| compound | space group | case | method | remark | result |
|---|---|---|---|---|---|
| antipolar orthorhombic (Pbca) ZrO2 with Ba on 3.12% of the cation sites and W on 3.12% of the cation sites | - | stress-free, one quasi-random Zr30BaWO64 cell | DFT-LDA | not checked against measurements | E − E_Pca2_1 -18.9 meV per formula unit |
| wurtzite AlN with Ca on 8.33% of the cation sites and Hf on 8.33% of the cation sites | - | (0001) film at +1% biaxial strain, one quasi-random Al40Ca4Hf4N48 cell, lowest unconstrained path found for polarization reversal in 48 formula units | r2SCAN+rVV10 | - | volume per cation at the transition state 22.84 Å3; saddle-point c/a ratio 1.558; calculated VBM–CBM gap (at the transition state) 3.07 eV |
| Si<sub>3</sub>Ti<sub>5</sub> | P6<sub>3</sub>/mcm, #193 | Cr<sub>i</sub> diffusion | optB86b-vdW on r2SCAN geometries | not checked against measurements | highest saddle-point energy along the Cr diffusion path relative to bulk Cr 2.36 eV |
| Cd–Te oxidation by H<sub>2</sub>O<sub>2</sub>(aq) in CdTe modeled as the Cd(OH)(H<sub>2</sub>O)<sub>2</sub>-TeH cluster | - | reactants plus 3 explicit H2O, etchant conc. 1 M, multistep oxidative route | ωB97M-V/SMD//B3LYP-D4 | this method missed its lab check; a structure keeps a stray imaginary mode; includes the metal's uptake of water; the metal may hold too few waters | electronic energy of the seventh transition state relative to the separated reactants (Cd-O forms and Cd-Te breaks) -220.0 kJ/mol; electronic energy of the post-reactive complex measured from the reactants at infinite separation -240.4 kJ mol⁻¹ |
| a (001) superlattice of rock-salt MgO and ZnO | - | 1 and 1 cation planes in turn, stress-free, space group P4/mmm, pseudocubic axes a ≤ b, single domain at 0 K and fixed strain | r2SCAN+rVV10 with PBEsol's Born charges and ε∞ | not checked against measurements; r2SCAN+rVV10 misses the rise in permittivity seen in real (Be,Mg)O films | orientationally averaged static dielectric constant 14.9; static permittivity ε<sub>⊥</sub> perpendicular to the layers 14.4; ε<sub>s</sub> along a 15.1; ε<sub>b</sub>(0) 15.1; ε<sub>c</sub>(0) 14.4 |
| clean 2×1-reconstructed Si(001) surface | - | band of the antisymmetric Si-H stretch of SiH2 bonded to Ge and Si (one mode per cell) at the reacting site after the step Si2H6(g) → Si2H5* + H* (at neighbouring atoms of two dimers in one row (bare Si and bare Ge)), 2.4 nm² surface cell | rev-vdW-DF2 | not checked against measurements; the product may have lower forms | infrared intensity per cell for polarization perpendicular to the surface 0.3 km/mol |
| amorphous In-Ga-Zn oxide (In:Ga:Zn = 1:1:4) | - | In atom (with a share of the trapped electrons; neighbours O at 2.07, 2.18, 2.41, 2.46 and 2.55 Å; nearest metal In at 2.94 Å; 3.82 Å from the defect) at interstitial H (charge -1; as a hydroxyl; nearest metals Zn at 2.5 Å, Zn at 2.5 Å, Zn at 2.5 Å, Zn at 2.8 Å and Ga at 3.2 Å) | r2SCAN meta-GGA | such values missed their lab check, which had only other elements; a learned potential made the glass; it may ionize in a larger cell; metals trap two of the electrons, and in HSE06 such forms are almost never as stable as charge +1 | nuclear quadrupole interaction constant C_Q(¹¹⁵In) -353 MHz; quadrupolar asymmetry parameter η<sub>Q</sub> 0.55 |
| ordered Hf<sub>0.5</sub>Zr<sub>0.5</sub>O<sub>2</sub> | Pc, #7 | C<sub>O</sub>-Y<sub>Hf</sub> associate, polar orthorhombic phase, alternating Hf and Zr (001) planes, -1 charge state, 4-fold coordinated O site, C1 symmetry | HSE06 at r2SCAN's lattice | - | C-O bond distance at the defect site 1.558 Å |
| clean Ru(0001) surface | - | band of the skeletal bend at C bonded to O and Ru (mixed with the skeletal bend at Ru bonded to C and 9 Ru; 4 modes per cell) at the reacting site after the step W(CO)5* → W(CO)4* + CO* (earlier: W(CO)6 dissociates at its bond to CO), 1.0 nm² surface cell | r2SCAN+rVV10 | such values missed their lab check in r2SCAN+rVV10; the product may have lower forms | harmonic wavenumber of the lowest mode in the band 421 1/cm; harmonic wave number of the uppermost mode in the band 446 1/cm |
| isolated slab with 6 metal-atom layers built from bulk ferroelectric Pca21 ZrO<sub>2</sub> in the (111) orientation | - | polar axis c, 1 × (OH⁻ on +P face, H⁺ on −P face) per 46 Å² cell, 1 Sr on Zr sites and 1 O vacancy per cell, dopants in the outermost cation plane on the positive side | r2SCAN+rVV10 | not checked against measurements; includes a lasting rearrangement of the host | mean effective coordination number (ECoN) of Sr 6.6; average Sr bond length 2.512 Å; mean Sr Bader charge 1.63 e; separation of the closest Sr–V_O pair 3.44 Å; mean change in the vectors of bonds distant from the dopant sites 0.01 Å |
| silver interstitial in amorphous SiOCN with 11% hydrogen | - | ensemble mean over amorphous models, lowest-energy site in each | DD-PBE0 on r2SCAN geometries | not checked against measurements; the glass is a bond-switching model | E(+/-) - E<sub>VBM</sub> 4.22 eV |
| CH<sub>3</sub>CCH<sub>2</sub>(ads) → CH<sub>3</sub>CCH(ads) + H(ads) on NiSi(010) (Ni/Si termination, b < a < c) | - | - | rev-vdW-DF2 | - | C-H bond length in the transition state (breaking bond) 1.46 Å; transition-state imaginary-mode wavenumber with immobile slab atoms, sign dropped 843 1/cm; transition-state net Bader charge of the adsorbate -1.35 e; ZPE correction to E<sub>a</sub>,fwd -0.14 eV |
| clean Pt(111) surface | - | surface Pt atom (bonded to H and 9 Pt; level with the adsorbate-free surface's top heavy atom; one of 4 alike) beside reacted SiH3(NiPr2) (split into C6H14NSi (on Pt) and 3 × H (on Pt)), surface concentration Γ = 0.94 nm⁻² | r2SCAN+rVV10 | other products may be lower | Pt-H bond distance 1.85 Å; shortest Pt–Pt bond 2.73 Å; maximum Pt–Pt bond length 2.89 Å |
| added oxygen atom in amorphous Ta<sub>50</sub>Si<sub>20</sub>N<sub>30</sub> | - | single supercell, highest saddle of the minimax percolating path, d(Si) = 1.75 Å, d(Ta) = 2.05, 2.19, 2.21 Å, ZPE-uncorrected | PBEsol on rescaled r2SCAN geometries | not checked against measurements; a most stable site has a host atom moved to another place, and a lower one may have been missed; for H in metallic glasses such barriers are mostly above the measured ones; a learned potential made the glass | diffusion barrier 2.82 eV |
| Cl on O's site in amorphous Ga-Zn oxide (Ga:Zn = 5:1) | - | - | HISS | a learned potential made the glass; not checked against measurements; a lower hop is often missed; one hop doesn't show how mobile it is | site-to-site standard deviation of the lowest single-hop migration barrier of Cl in charge state +1 0.97 eV |
| α-Ga2O3 | R-3c | interstitial Au | DD-RSH-CAM | a lower state may be missing; the guest may have taken a host atom's site; this method missed its lab check on levels | zero-phonon line for electron capture in charge state +3 2.96 eV; E<sub>rel</sub> (e⁻ capture at q = +3) 1.41 eV; avg. phonon energy (e⁻ capture at q = +3) 69 meV; Huang–Rhys factor S (lower bound, electron capture, q = +3) 20.4; classical barrier for nonradiative electron capture in the +3 charge state 0.43 eV; PL peak position for radiative electron capture by the +3 charge state 1.55 eV |
| gas-phase reaction Mo(cyclo[CH2CHCHCHCHCHCH])(CO)2 + Si(OH)(OSiH3)3 → MoH(OSi(OSiH3)3)(cyclo[CH2CHCHCHCHCHCH])(CO)2 | - | second reactant: a molecular model of a lone silanol; surface modeled: silica | PBE0-D3(BJ)//ωB97X-D3(BJ) | not checked against measurements; the path may end in a higher isomer of the product | enthalpy change from reactants to products at 298 K -75.0 kJ mol⁻¹ |
| oxygen vacancy near the a-La<sub>2</sub>O<sub>3</sub>/a-SiO<sub>2</sub> interface | - | interface 2, depth 4.0 Å into a-La<sub>2</sub>O<sub>3</sub>, 4 lanthanum neighbors | HISS | one site in one model; a metastable level in HSE06; not converged with the cell's size; the same calculation in HSE06 missed its lab check | (+1/0) charge transition level above the VBM of amorphous La<sub>2</sub>O<sub>3</sub> 4.34 eV |
| B<sub>2</sub>Ti | P6/mmm, #191 | Ge<sub>i</sub> diffusion | PBEsol on r2SCAN geometries | not checked against measurements; may not be converged with the cell's size | highest saddle-point energy along the Ge diffusion path relative to bulk Ge 13.10 eV |
| Cl⁻ formation from gaseous TiCl<sub>3</sub>(NCO) by electron-induced ion-pair dissociation, leaving TiCl<sub>2</sub>(NCO)⁺ | - | - | CCSD(T)//ωB97X-D3(BJ) | not checked against measurements; some of this molecule's thresholds have a large triples correction | 0 K thermochemical limit for the reaction 9.07 eV |
| (101) surface of α-cristobalite SiO<sub>2</sub> with 4.9 Q³ silanols/nm² | - | band of the Si-O stretch of OH bonded to Si (mixed with the motion of the slab's own bonds; the lower in wavenumber of 2 such; 2 modes per cell) at the reacting site before the step O-HfCl3* + O → O-HfOCl2* + Cl (earlier: HfCl4 binds at O-H and loses Cl as HCl), 1.6 nm² surface cell | r2SCAN+rVV10 | - | average bond length for the stretching mode 1.631 Å; Cartesian interatomic force constant along the bond 25.9 eV/Å²; share of the assigned vibration in the band 65 % |
| Si-site Ru at the symmetric tilt grain boundary with (103) boundary plane and [010] tilt axis in C11b WSi<sub>2</sub> | - | one segregated atom for every 1.00 nm² of boundary | RPBE | not checked against measurements | solute-induced change in the work of separation per solute atom in the Rice-Wang model, lowest-energy site on either fracture surface (negative = embrittling) -0.34 eV |
| hydroxylated α-Al<sub>2</sub>O<sub>3</sub>(0001) slab carrying 15.3 bridging OH groups per square nanometer of surface | - | C atom (in C4H10AlO4; bonded to 3 H and C; one of 2 alike) of the adsorbed product of the step O-AlMe(OiPr)* + O3 → O-AlMe(OCMe2-OOOH)* (earlier: AlMe2(OiPr) monomer binds at O-H and loses Me as CH4), surface concentration Γ = 0.73 nm⁻² | r2SCAN ΔSCF on r2SCAN+rVV10 geometries | not checked against measurements; the product may have lower forms | C 1s CLS (zero at C attached to 3 H and C in gas-phase Me2AlOiPr) -1.26 eV; initial-state part of the C 1s shift (relative to C bonded to 3 H and C in gaseous AlMe2(OiPr)) -0.46 eV; final-state effect on the C 1s binding-energy shift with respect to C bonded to 3 H and C in gaseous dimethylaluminum isopropoxide -0.80 eV |
| amorphous In-Ga-O with In:Ga = 1:2 | - | In atom (bonded to 6 O at 2.02 to 2.51 Å), melt-quench model no. 5, without defects | r2SCAN with semicore states | such values missed their lab check, which had only other elements; a learned potential made the glass | nuclear quadrupole interaction constant C_Q(¹¹⁵In) -299 MHz |